First-principles data

| compound | space group | theory | distance between the nearest rhodium and sulfur atoms [Å] | distance between the nearest tellurium and sulfur atoms [Å] |
|---|---|---|---|---|
| RhTeS | P213 | r²SCAN | 2.49 | 2.57 |